First-principles data

CeB4 (P4/mbm, #127) by DFT (r2SCAN) → net moment 0.05 μB per atom
HfPtBe (Pnma, #62) by DFT (r2SCAN) → energy of formation -0.92 eV per atom